TiSnPtSe6 (P312)
functional: r2SCAN+rVV10
formation energy per atom: -0.66 eV per atom

tetragonal SrGaAlSe4 (No. 125), (100) face, 15.3 Å thick layer
functional: PBEsol
calculated smallest direct gap: 2.050 eV

cubic Ti3Zn3N (No. 227)
functional: optB88-vdW
remark: doubtful: it includes the strain energy of another functional's geometry
formation energy per atom: -0.77 eV per atom

Be8Se5O3 (Cm)
functional: r2SCAN
ρ_calc: 4.152 g/cm³
mean nearest-neighbour (NN) spacing: 1.854 Å
lattice constant a: 11.48 Å
b: 6.690 Å
c: 5.365 Å
∠(a, c) of the conventional cell: 90.01 deg

cubic MgRhPtAl (No. 216)
functional: PBEsol
density of states N(E) averaged over approximately EF ± 0.4 eV: 0.399 states/eV per atom

YAgTe2 (P-3m1)
functional: HSE06
volume per atom: 28.8 Å³/atom

monoclinic VPtSe4 (No. 12)
functional: r2SCAN+D3(BJ)
average interlayer spacing: 5.901 Å

rhombohedral Ru2CoNi2Al3 (No. 160), (11-20) face, 8.2 Å thick layer
functional: r2SCAN+rVV10
density of states N(E) averaged over approximately EF ± 0.2 eV: 0.522 states/eV per atom
spin polarisation of the electronic states near the Fermi level: -23.31 %
maximum local spin moment: 2.229 μB

Ruddlesden-Popper Rb3Cd2Cl7, (100) face, 7.8 Å thick layer
functional: r2SCAN
calculated smallest direct gap: 3.635 eV

tetragonal RhCo (No. 141), (100) face, 5.4 Å thick layer
functional: HSE06
total magnetic moment per atom: 1.65 μB/atom

tetragonal SrSc4Zn5 (No. 123), (110) face, 4.8 Å thick layer
functional: r2SCAN
surface energy per unit area: 1.18 J m-2

Fe2PtAu, (110) surface slab, thickness ≈ 8 Å, Cu substituted for the outermost Au
functional: PBEsol
density of states N(E) averaged over approximately EF ± 0.2 eV: 0.894 states/eV per atom
spin polarisation of the electronic states near the Fermi level: -55.41 %
maximum local spin moment: 2.996 μB

monoclinic LiCrBr4 (No. 10), atomically thin sheet, thickness 1 layer
functional: r2SCAN+rVV10
conduction band minimum below the vacuum level: 5.36 eV

tetragonal Hf5MoRu4 (No. 123), (101) face, 9.5 Å thick layer
functional: r2SCAN+SOC
WF: 3.72 eV

α-Cu3V2O8, point defect Re_{V}, 1/4 substitution
functional: r2SCAN+rVV10
net spin magnetization integrated over the cell: 4 μB
maximum local spin moment: 0.608 μB

tetragonal Ca5Ag (No. 123)
functional: HISS
calculated energy band gap: 0.00 eV

Ag2CdGeS4 (Pmn21)
functional: HSE06
calculated largest spacing between adjacent energy levels near the Fermi level: 1.772 eV
calculated highest occupied to lowest unoccupied eigenvalue gap: 1.772 eV
experimental value: Ag2CdGeS4 (orthorhombic, Pna2_1, Pna21): band gap = 2.32 eV

tetragonal Y2CoZn (No. 123), (110) face, 9.6 Å thick layer
functional: PBEsol
mean nearest-neighbour (NN) spacing: 2.734 Å
extent of the slab's atomic coordinates along the surface normal: 7.269 Å
shortest interatomic distance: 2.593 Å

rhombohedral Cs5AuAs2 (No. 166), (11-20) face, 6.1 Å thick layer
functional: PBEsol
conduction band minimum below the vacuum level: 1.29 eV

hexagonal Mg5Au3 (No. 193)
functional: LAK
remark: doubtful
density of states N(E) averaged over approximately EF ± 0.4 eV: 0.307 states/eV per atom

orthorhombic Ru2PtGa3 (No. 65), (100) face, 8.4 Å thick layer
functional: WC
WF: 4.92 eV

Y6Au5Sn (Cmmm), (010) surface, 22.8 Å film
functional: HISS
WF: 3.47 eV

hexagonal Hf4GeC2P (No. 187), (11-20) face, 8.3 Å thick layer
functional: rev-vdW-DF2
remark: doubtful: it includes the strain energy of another functional's geometry
surface energy per unit area: 2.57 J m-2

CoCu2Al3 (P3m1), neutral C interstitial, 54-atom cell, from the pure elements
functional: r2SCAN+rVV10
defect formation energy: 1.15 eV